We ran r2SCAN on filled skutterudite LaFe4As12 and found that its plasma energy is 1.14 eV, its square root of the mean-square Fermi velocity is 1.45 ×10⁵ m/s, its ρ0λ product is 67.9 ×10⁻¹⁶ Ω m² and its spin polarization P of the electric current is -53 %. When Ni2 Pt1 Sr1 (space group No. 166) is calculated with r2SCAN, the plasma energy is 3.60 eV, the square root of the mean-square Fermi velocity is 3.86 ×10⁵ m/s, the ρ0λ product is 15.9 ×10⁻¹⁶ Ω m², the minimum plasma energy ħω_p is 1.95 eV, the largest intraband plasma frequency is 4.19 eV and the resistivity × MFP along the best axis is 11.4 ×10⁻¹⁶ Ω m². When Al3 Ni1 Zr1 (space group No. 62) is calculated with r2SCAN, the plasma energy is 3.11 eV, the square root of the mean-square Fermi velocity is 3.76 ×10⁵ m/s, the ρ0λ product is 20.1 ×10⁻¹⁶ Ω m², the minimum plasma energy ħω_p is 2.21 eV, the largest intraband plasma frequency is 4.28 eV and the resistivity × MFP along the best axis is 10.8 ×10⁻¹⁶ Ω m². When YAu2Ga (space group P63/mmc) is calculated with r2SCAN, the plasma energy is 5.00 eV, the square root of the mean-square Fermi velocity is 6.32 ×10⁵ m/s, the ρ0λ product is 13.8 ×10⁻¹⁶ Ω m², the minimum plasma energy ħω_p is 4.05 eV, the largest intraband plasma frequency is 5.42 eV and the resistivity × MFP along the best axis is 12.5 ×10⁻¹⁶ Ω m². We ran r2SCAN on AgAu5 (space group Amm2) and found that its plasma energy is 7.95 eV, its square root of the mean-square Fermi velocity is 12.9 ×10⁵ m/s, its ρ0λ product is 10.2 ×10⁻¹⁶ Ω m², its minimum plasma energy ħω_p is 7.79 eV, its largest intraband plasma frequency is 8.12 eV and its resistivity × MFP along the best axis is 9.93 ×10⁻¹⁶ Ω m². We ran r2SCAN on Li2Eu5O8 (space group C2/m) and found that its plasma energy is 0.36 eV, its square root of the mean-square Fermi velocity is 0.23 ×10⁵ m/s, its ρ0λ product is 96.5 ×10⁻¹⁶ Ω m², its minimum plasma energy ħω_p is 0.25 eV, its largest intraband plasma frequency is 0.48 eV and its resistivity × MFP along the best axis is 57.0 ×10⁻¹⁶ Ω m². We ran r2SCAN on Nb1 Pt6 Y1 (space group No. 123) and found that its plasma energy is 1.91 eV, its square root of the mean-square Fermi velocity is 3.69 ×10⁵ m/s, its ρ0λ product is 62.6 ×10⁻¹⁶ Ω m², its minimum plasma energy ħω_p is 1.73 eV, its largest intraband plasma frequency is 1.99 eV and its resistivity × MFP along the best axis is 54.8 ×10⁻¹⁶ Ω m². We ran r2SCAN on ScCoNiAl (space group F-43m) and found that its plasma energy is 4.04 eV, its square root of the mean-square Fermi velocity is 4.70 ×10⁵ m/s and its ρ0λ product is 15.2 ×10⁻¹⁶ Ω m². We ran r2SCAN on Ag1 Au1 Zn1 (space group No. 8) and found that its plasma energy is 8.47 eV, its square root of the mean-square Fermi velocity is 12.8 ×10⁵ m/s, its ρ0λ product is 9.00 ×10⁻¹⁶ Ω m², its minimum plasma energy ħω_p is 8.01 eV, its largest intraband plasma frequency is 8.82 eV and its resistivity × MFP along the best axis is 8.34 ×10⁻¹⁶ Ω m². We ran r2SCAN on Ga1 In1 Mg4 (space group No. 123) and found that its plasma energy is 5.32 eV, its square root of the mean-square Fermi velocity is 7.96 ×10⁵ m/s, its ρ0λ product is 14.6 ×10⁻¹⁶ Ω m², its minimum plasma energy ħω_p is 4.90 eV, its largest intraband plasma frequency is 5.52 eV and its resistivity × MFP along the best axis is 13.6 ×10⁻¹⁶ Ω m². We ran r2SCAN on Co5Cu (space group Amm2) and found that its plasma energy is 6.52 eV, its square root of the mean-square Fermi velocity is 5.20 ×10⁵ m/s, its ρ0λ product is 8.54 ×10⁻¹⁶ Ω m², its minimum plasma energy ħω_p is 6.22 eV, its largest intraband plasma frequency is 7.00 eV and its resistivity × MFP along the best axis is 6.95 ×10⁻¹⁶ Ω m². We ran r2SCAN on Pu3Pd4 (space group R-3) and found that its plasma energy is 2.17 eV, its square root of the mean-square Fermi velocity is 2.28 ×10⁵ m/s, its ρ0λ product is 30.6 ×10⁻¹⁶ Ω m², its minimum plasma energy ħω_p is 1.87 eV, its largest intraband plasma frequency is 2.68 eV and its resistivity × MFP along the best axis is 22.7 ×10⁻¹⁶ Ω m². We ran r²SCAN+U on Cr2 Ga1 O6 (space group No. 136) and found that its plasma energy is 1.39 eV, its square root of the mean-square Fermi velocity is 1.50 ×10⁵ m/s, its ρ0λ product is 41.3 ×10⁻¹⁶ Ω m², its minimum plasma energy ħω_p is 1.30 eV, its largest intraband plasma frequency is 1.57 eV and its resistivity × MFP along the best axis is 34.3 ×10⁻¹⁶ Ω m². We ran r2SCAN on La1 O3 Pt1 (space group No. 11) and found that its plasma energy is 1.19 eV, its square root of the mean-square Fermi velocity is 1.91 ×10⁵ m/s, its ρ0λ product is 68.9 ×10⁻¹⁶ Ω m², its minimum plasma energy ħω_p is 0.76 eV, its largest intraband plasma frequency is 1.60 eV and its resistivity × MFP along the best axis is 40.8 ×10⁻¹⁶ Ω m². We ran r2SCAN on Sr2Au2Ge3 (space group Cmcm) and found that its plasma energy is 3.44 eV, its square root of the mean-square Fermi velocity is 6.16 ×10⁵ m/s, its ρ0λ product is 26.8 ×10⁻¹⁶ Ω m², its minimum plasma energy ħω_p is 2.64 eV, its largest intraband plasma frequency is 4.40 eV and its resistivity × MFP along the best axis is 16.5 ×10⁻¹⁶ Ω m². When Ir1 La3 Rh2 Sn3 (space group No. 189) is calculated with r2SCAN, the plasma energy is 2.70 eV, the square root of the mean-square Fermi velocity is 2.82 ×10⁵ m/s, the ρ0λ product is 21.9 ×10⁻¹⁶ Ω m², the minimum plasma energy ħω_p is 2.69 eV, the largest intraband plasma frequency is 2.73 eV and the resistivity × MFP along the best axis is 21.0 ×10⁻¹⁶ Ω m². When B1 Ba1 Ru2 Sn2 (space group No. 123) is calculated with r2SCAN, the plasma energy is 3.29 eV, the square root of the mean-square Fermi velocity is 5.06 ×10⁵ m/s, the ρ0λ product is 25.3 ×10⁻¹⁶ Ω m², the minimum plasma energy ħω_p is 3.03 eV, the largest intraband plasma frequency is 3.75 eV and the resistivity × MFP along the best axis is 21.5 ×10⁻¹⁶ Ω m². We ran r2SCAN on In2 Ir1 Li1 (space group No. 225) and found that its plasma energy is 7.10 eV, its square root of the mean-square Fermi velocity is 9.68 ×10⁵ m/s and its ρ0λ product is 9.72 ×10⁻¹⁶ Ω m². When AlP3 (space group R-3m) is calculated with r2SCAN, the plasma energy is 1.08 eV, the square root of the mean-square Fermi velocity is 4.75 ×10⁵ m/s, the ρ0λ product is 204 ×10⁻¹⁶ Ω m², the minimum plasma energy ħω_p is 1.07 eV, the largest intraband plasma frequency is 1.09 eV and the resistivity × MFP along the best axis is 203 ×10⁻¹⁶ Ω m². We ran r2SCAN on Pd9AlSn2 (space group P4/mmm) and found that its plasma energy is 3.48 eV, its square root of the mean-square Fermi velocity is 3.36 ×10⁵ m/s, its ρ0λ product is 16.0 ×10⁻¹⁶ Ω m², its minimum plasma energy ħω_p is 3.29 eV, its largest intraband plasma frequency is 3.57 eV and its resistivity × MFP along the best axis is 15.8 ×10⁻¹⁶ Ω m². We ran r2SCAN on Er3 Ga5 (space group No. 62) and found that its plasma energy is 2.51 eV, its square root of the mean-square Fermi velocity is 3.27 ×10⁵ m/s, its ρ0λ product is 28.2 ×10⁻¹⁶ Ω m², its minimum plasma energy ħω_p is 2.28 eV, its largest intraband plasma frequency is 2.74 eV and its resistivity × MFP along the best axis is 24.5 ×10⁻¹⁶ Ω m². We ran r²SCAN+U+rVV10 on Ag2 Cl6 Cs1 Mn1 (space group No. 2) and found that its plasma energy is 0.37 eV, its square root of the mean-square Fermi velocity is 0.81 ×10⁵ m/s, its ρ0λ product is 342 ×10⁻¹⁶ Ω m², its minimum plasma energy ħω_p is 0.07 eV, its largest intraband plasma frequency is 0.62 eV and its resistivity × MFP along the best axis is 133 ×10⁻¹⁶ Ω m². We ran r2SCAN on Pd5 Sb1 Zn2 (space group No. 42) and found that its plasma energy is 3.88 eV, its square root of the mean-square Fermi velocity is 5.14 ×10⁵ m/s, its ρ0λ product is 18.4 ×10⁻¹⁶ Ω m², its minimum plasma energy ħω_p is 3.25 eV, its largest intraband plasma frequency is 4.44 eV and its resistivity × MFP along the best axis is 15.2 ×10⁻¹⁶ Ω m². We ran r2SCAN on Ti2AgGa3 (space group Imm2) and found that its plasma energy is 2.21 eV, its square root of the mean-square Fermi velocity is 2.96 ×10⁵ m/s, its ρ0λ product is 32.5 ×10⁻¹⁶ Ω m², its minimum plasma energy ħω_p is 1.71 eV, its largest intraband plasma frequency is 2.90 eV and its resistivity × MFP along the best axis is 19.2 ×10⁻¹⁶ Ω m².